Calculated properties

With r²SCAN-D4//ωB97X-D3(BJ), we obtain for the gas-phase dissociative ionization e⁻ + Rh(acac)(chd) → Rh(chd) + acac⁺ (rearranged) + 2 e⁻ (acac: acetylacetonato, chd: 1,3-cyclohexadiene) (remark: not checked against measurements) a reaction threshold energy from thermochemistry at 0 K of 13.12 eV.